At the r2SCAN+rVV10 level, pseudomorphic Ni/TiN(111) with a clean, Ti-terminated substrate (remark: this method missed its lab check on wetting; the slab's magnetism may be an artefact) shows a differential formation energy per atom of monolayer 1, unstrained bulk metal reference (wetting if negative) of -0.07 eV, a film growth energy per atom for monolayer 2, referenced to the relaxed bulk metal of 0.75 eV, a film growth energy per atom for monolayer 3, referenced to the relaxed bulk metal of 0.57 eV, an areal energy cost of depositing the first monolayer from the bulk metal (negative if favorable) of -0.15 J m-2 and an E_b per atom at 1 ML vs. free atoms (positive = bound) of 4.92 eV.
According to PBEsol, t-phase ZrO₂ (P42/nmc) with 3.12% Sr (cation-site basis) and 1.56% compensating O vacancies (O-site basis) (Zr₃₁SrO₆₃ SQS supercell, one configuration, matched to the polar phase's (001) plane at -1% biaxial strain, own lowest-energy orientation) (remark: not checked against measurements) has an ε_∞ (mean) of 5.50.
At the HSE06 on r2SCAN geometries level, an In atom (neighbours O at 2.15, 2.17, 2.17, 2.19, 2.19 and 2.23 Å; nearest metal In at 3.19 Å; 2.63 Å from the defect) at interstitial H (charge +1; as a hydroxyl; nearest metals In at 2.6 Å, In at 2.6 Å, Ga at 2.8 Å, In at 2.8 Å and In at 3.2 Å) in amorphous In-Ga oxide (In:Ga = 3:1) (remark: such values missed their lab check, which had only other elements; a learned potential made the glass; includes a lasting rearrangement of the glass) shows a C_Q(¹¹⁵In) of 154 MHz and a η (EFG) of 0.47.
According to transition-state theory on optB88-vdW//r2SCAN+rVV10, the reaction [C2H5O]* + MoCl5 → Cl* + [C2H5O]MoCl4 at a full inhibitor layer of ethanol (bound by EtOH + OH* → C2H5O* + H2O; 5.4 per nm²), less one molecule per cell, on a-Al₂O₃ (7.2 OH/nm²) (1.11 nm² supercell, gas pressure 10 Pa) (remark: not checked against measurements; in the adsorbed product the ligand only bridges to the surface; one patch of a glass that a learned potential made; the slab has a lower form; with estimated vibrations) has a common logarithm of k_des in s⁻¹ for the volatile product at 400 °C of 11.2.
According to r2SCAN ΔSCF on r2SCAN+rVV10 geometries, a C atom (in C6H20HfLaN3O2; bonded to 3 H, N and La) of the adsorbed product of the step La-O-H* + Hf(NMe2)4 → La-O-Hf(NMe2)3* + HNMe2 (earlier: LaCp3 binds at O-H and loses Cp as CpH, then H2O replaces the grafted group's Cp with OH, releasing CpH (twice)) on silanol-terminated SiO₂ (α-cristobalite, (101) face) with 4.9 single ≡Si–OH sites per nm² (coverage = 0.61/nm2) (remark: not checked against measurements; the product may have lower forms) has a C 1s BE shift due to initial-state effects, relative to C with bonds to 3 H and N in Hf(NMe2)4 vapor of 1.36 eV.
According to PBE0-D3(BJ)//ωB97X-D3(BJ), the gas-phase dissociative ionization e⁻ + SiH2(vinyl) → SiH2⁺ + C2H3 + 2 e⁻ (remark: not checked against measurements) has a thermodynamic threshold energy at 0 K of 12.28 eV.
According to r2SCAN ΔSCF on r2SCAN+rVV10 geometries, an N atom (in C2H6N; bonded to 2 C, and to Si of the surface) of the adsorbed product of the step HfCp(NMe2)3 → Hf(C5H5)(NMe2)2* + NMe2* on bare Si(100) slab with p(2×2) dimer buckling (coverage = 0.85/nm2) (remark: its lab check passed, but had no case like this; the product may have lower forms) has an E_B(N 1s) (adsorbate-free surface E_vac = 0, calibrated to one experimental line) of 403.13 eV.
At the detailed balance with unit sticking on optB88-vdW//rev-vdW-DF2 level, adsorbed C₂H₆ on the Si-terminated (011) facet of PtSi (axes chosen so that b < a < c) (remark: the same calculation in rev-vdW-DF2 missed its lab check on binding energies) shows a log10 of the rate constant for desorption in s⁻¹ at 200 °C of 11.0, a log10 of the rate constant for desorption in s⁻¹ at 300 °C of 11.3 and a log10 of the rate constant for desorption in s⁻¹ at 400 °C of 11.6.
At the transition-state theory on optB88-vdW//r2SCAN+rVV10 level, the reaction O-[C3H9Si]* + Hf(MeCp)2Me2 → O-Hf(MeCp)2Me* + [C3H9Si]Me (Hf(MeCp)2Me2 = dimethylbis(methylcyclopentadienyl)hafnium) at a full inhibitor layer of (dimethylamino)trimethylsilane (bound by SiMe3(NMe2) + H* → SiC3H9* + C2H7N; 2.5 per nm²) on a-HfO₂ (6.7 OH/nm²) (1.19 nm² supercell, gas pressure 10 Pa) (remark: not checked against measurements; from a constrained structure, not a true saddle; one patch of a glass that a learned potential made; the final products' energy is unknown; with estimated vibrations) shows a log10(net TOF / s⁻¹) at 150 °C, without competing reactions of -36.7, a log10(net TOF / s⁻¹) at 250 °C, without competing reactions of -30.3 and a log10(net TOF / s⁻¹) at 350 °C, without competing reactions of -25.9.
According to PBE0-D3(BJ)//ωB97X-D3(BJ), the gas-phase dissociation GaMe(iPr) → GaMe + iPr (remark: not checked against measurements) has a 0 K bond dissociation energy of 1.02 eV.
At the B2GP-PLYP-D3(BJ)//ωB97X-D3(BJ) level, gas-phase OH⁺ formation via e⁻ + WO₂(OH)₂ → WO₂(OH) + OH⁺ + 2e⁻ (remark: not checked against measurements) shows a thermodynamic threshold energy at 0 K of 18.11 eV.
According to PBE0-D3(BJ), gaseous Sc(OEt)3 has a R(Sc-O), central atom-ligand of 1.873 angstrom, an IAO partial charge of the central Sc atom of 1.42 e and a QTAIM charge on the central Sc of 2.10 e.
At the r2SCAN-D4//ωB97X-D3(BJ) level, the gas-phase dissociation ZrCl(NMe2) → Zr(NMe2) + Cl (remark: not checked against measurements; a ground state's spin is unsure) shows a 0 K bond dissociation energy of 5.50 eV.
At the rev-vdW-DF2 level, the reaction SiClOC(CH3)(CHC(CH3)(O))* → SiOC(CH3)(CHC(CH3)(O))* + Cl* on Ru/Si-terminated CsCl-type RuSi(110) (remark: this method missed its lab check) shows an intrinsic activation energy of the surface step, from the adsorbed reactant of 0.98 eV.
At the r2SCAN+rVV10 level, HCl on O-precovered Mo(110) (half monolayer, threefold hollows, 2×1 periodicity) (undissociated, 0.89 molecules/nm²) (remark: at best metastable, as a reacted form is lower in r2SCAN+rVV10) shows a surface preparation energy (distortion to the adsorption geometry) of 0.06 eV, an adsorbate deformation energy of 0.01 eV, an interaction energy (E_int) of the distorted fragments, adsorbate and surface of -0.49 eV, a change in nonlocal dispersion energy on adsorption of -0.19 eV, a change in vibrational zero-point energy (ZPE) due to adsorption of 0.05 eV and a highest normal-mode wavenumber of the adsorbate in the harmonic approximation of 2592 1/cm.
According to r2SCAN+rVV10, a surface Si atom (bonded to 3 C, and to Mo of the adsorbate; level with the adsorbate-free surface's top heavy atom) beside the adsorbed product of the step Si-H* + MoO2Cl2 → Si-MoO2Cl* + HCl on 4H-SiC(0001) surface with each topmost Si atom capped by one H atom (coverage = 1.02/nm2) (remark: the product may have lower forms) has a minimum Si–C bond length of 1.89 angstrom, a longest Si–C bond length of 1.90 angstrom and a substrate–adsorbate bond distance d(Si–Mo) of 2.69 angstrom.
According to HSE06 on r2SCAN geometries, Ti-doped InGaZnO₄ (R3m, 11.1% of Zn sites substituted, 1.4×10²¹ cm⁻³) (gallium and zinc occupying different crystal layers, neutral dopant superlattice, r2SCAN cell parameters of the undoped host, SOC excluded) (remark: not checked against measurements) has an E_F relative to the CB edge (undoped host, rigid bands, equal number of added electrons) of 1.329 eV and an electronic density of states at E_F from the undoped band structure, rigidly filled with the same number of conduction electrons of 2e+21 per eV per cm³.
According to r2SCAN ΔSCF, H at an interstitial site paired with F at an interstitial site in zinc-blende SiGe (an ordered alloy, charge 0, atom: Si with 1 F at 1.71 Å, 1 H at 1.75 Å and 3 Ge at 2.39 to 2.40 Å, 1.7 Å from the defect) (remark: such values missed their lab check; one k-point can split like atoms by about 0.3 eV; the frozen core may make Si's shifts 10 to 20% too large) has a Si 2p core-level binding energy shift from the defect-free crystal of 0.71 eV, a Si 2p initial-state CLS vs. defect-free bulk of 0.50 eV and a ΔE_B(Si 2p) due to final-state effects (vs. the pristine host) of 0.21 eV.
At the rev-vdW-DF2 level, CHC on Al/Rh-terminated RhAl(110) shows a minimum adsorbate–surface C–Al distance of 1.93 angstrom, a minimum adsorbate–surface C–Rh distance of 2.20 angstrom, a length of the C–C bond in the adsorbed state of 1.33 angstrom and an internal C-H bond length of the adsorbate of 1.09 angstrom.
According to ωB97M-V//ωB97X-D3(BJ), the gas-phase dissociation BCl2(dmae) → BCl(dmae) + Cl (dmae: 2-dimethylaminoethoxo) (remark: not checked against measurements) has a 0 K bond dissociation energy of 5.27 eV.
At the r²SCAN level, an In atom (bonded to 6 O; 2.24 Å from the defect) at an O vacancy (charge +2; the missing O was bonded to 1 In and 2 Ga; nearest metals Ga at 1.7 Å, Ga at 1.9 Å, In at 2.2 Å, In at 3.2 Å and Ga at 3.5 Å) in a-InGaO (In:Ga = 1:2) (remark: not checked against measurements; a learned potential made the glass; without the cell's charged background, about 0.2 eV higher per unit of positive charge; with the core hole its sign may differ) shows an initial-state In 1s core-level binding energy shift relative to the In average in the defect-free film of -0.14 eV and an In 1s binding energy shift without final-state effects, relative to the same atom in the absence of the defect of 0.15 eV.
At the r2SCAN+rVV10//rev-vdW-DF2 level, the reaction Al(CH3)Br* → Al(CH3)* + Br* on Al-terminated Al3Ti(110) (remark: the same calculation in rev-vdW-DF2 missed its lab check; the top lies below the separated reactants or products) shows an intrinsic activation energy of the surface step, from the adsorbed reactant of 0.16 eV.
According to scalar-relativistic r2SCAN, an isolated pair of neutral K and Nb atoms (lowest electronic state found, the interaction energy over the bare nuclei's repulsion) (remark: not checked against measurements) has a screening function at an interatomic distance of 1.2 Å of 0.00613, a screening function at an interatomic distance of 1.3 Å of 0.00448, a screening function at an interatomic distance of 1.4 Å of 0.00327, a screening function at an interatomic distance of 1.5 Å of 0.00237, a screening function at an interatomic distance of 1.6 Å of 0.00169 and a screening function at an interatomic distance of 1.8 Å of 0.000848.
According to PBEsol on r2SCAN geometries, an N vacancy (in the electrode's outer plane; nearest its centre are O at 0.1 Å, Ti at 2.1 Å and Ti at 2.1 Å) in a stack of TiN(001)/monoclinic ZrO₂(010)/TiN(001) capacitor with excess oxygen (5.5 atoms/nm²) (remark: atoms' shifts narrowly missed their lab check; one small model of the interface; includes a wider rearrangement of the stack; atoms move off their sites) has an initial-state contribution to the defect-induced O 1s binding-energy shift of an atom 3.0 Å from the defect's center of 0.02 eV, an initial-state contribution to the defect-induced O 1s binding-energy shift of an atom 3.1 Å from the defect's center of 0.18 eV, a defect-induced chemical shift of the nitrogen 1s binding energy (initial state, one atom, lower-valued of 2 environments at 3.1 Å from the defect centre) of 0.06 eV and an initial-state N 1s BE shift due to the defect for the atom with the higher of 2 distinct values 3.1 Å from its center of 0.18 eV.
At the r2SCAN with spin–orbit coupling + Boltzmann transport with a constant relaxation time level, B2 LuZn [Pm3̄m] (relaxed using the r2SCAN functional) (remark: the same calculation in r2SCAN missed its lab check on Hall coefficients for a constant mean free path; the mean Hall coefficient's sign depends on the scattering that is assumed) shows an ordinary Hall effect (OHE) coefficient at 295 K (weak field, negative for electrons) of 1.06 ×10⁻¹⁰ m³/C.
At the ωB97M-V//ωB97X-D3(BJ) level, the gas-phase dissociative ionization e⁻ + ZrMe → Zr⁺ + CH3 + 2 e⁻ (remark: not checked against measurements; a ground state's spin is unsure; an atom's spin-orbit lowering may be too small) shows a thermodynamic threshold energy at 0 K of 9.16 eV.
According to scalar-relativistic CCSD(T), an isolated pair of neutral O and Cs atoms (lowest electronic state found, relative to the separate atoms) (remark: not checked against measurements) has a V(r = 0.5 Å) of 871.9 eV, a V(r = 0.6 Å) of 499.6 eV, a V(r = 0.7 Å) of 305.7 eV, a V(r = 0.8 Å) of 192.5 eV, a V(r = 0.9 Å) of 119.2 eV and a V(r = 1 Å) of 71.84 eV.
According to PBEsol, the Nb–vacancy pair in alpha-Co (in the energetically most favorable arrangement on its migration route) (remark: a rival form or path lies close; the same calculation in RPBE missed its lab check) has a trace of the relaxation volume tensor of 1.1 Å^3.
At the HSE06 on r2SCAN geometries level, an O atom (bonded to 4 In; 3.50 Å from the defect) at interstitial H (charge +1; as a hydroxyl; nearest metals Ga at 2.4 Å, In at 2.6 Å, Zn at 3.2 Å, Zn at 3.4 Å and Ga at 3.8 Å) in amorphous InGaZnO₄ with a low mass density of 5.24 g cm⁻³ (remark: such values missed their lab check; a learned potential made the glass; the structure isn't a minimum in HSE06) shows a C_Q(¹⁷O) of 1.46 MHz.
According to r2SCAN with spin–orbit coupling, Ag₃Sb [Pmmn] (relaxed using the r2SCAN functional, a the shortest axis and b the longest) has a G/A (ballistic) across (001) of 0.201 ×10¹⁵ S/m², a G/A (ballistic) across (100) of 0.262 ×10¹⁵ S/m², a G/A (ballistic) across (010) of 0.216 ×10¹⁵ S/m², a G/A (ballistic) across (110) of 0.253 ×10¹⁵ S/m², a G/A (ballistic) across (101) of 0.247 ×10¹⁵ S/m² and a G/A (ballistic) across (011) of 0.215 ×10¹⁵ S/m².
According to r²SCAN, an O atom (bonded to 2 In and 2 Zn; to 2 In and 1 Zn without the defect; 3.82 Å from the defect) at interstitial H (charge -1; as a hydroxyl; nearest metals Zn at 2.5 Å, In at 2.8 Å, In at 2.8 Å, Ga at 3.0 Å and Ga at 3.1 Å) in a-InGaZnO (In:Ga:Zn = 4:1:1) (remark: not checked against measurements; a learned potential made the glass; it may ionize in a larger cell; metals trap two of the electrons, and in HSE06 such forms are almost never as stable as charge +1; without the cell's charged background, about 0.2 eV higher per unit of positive charge; with the core hole its sign may differ) has an initial-state O 1s core-level binding energy shift relative to the O average in the defect-free film of -0.39 eV and an O 1s binding energy shift without final-state effects, relative to the same atom in the absence of the defect of 0.58 eV.
According to a collision-limit estimate on r2SCAN-D4//PBE0-D3(BJ), the gas-phase reaction RuCp(SiH3)(CO)2 → RuCp(CO)2 + SiH3 (remark: not checked against measurements) has an upper-limit estimate of log10(k_∞ / s⁻¹) at T = 200 °C of -13.1, an upper-limit estimate of log10(k_∞ / s⁻¹) at T = 300 °C of -7.6 and an upper-limit estimate of log10(k_∞ / s⁻¹) at T = 400 °C of -3.7.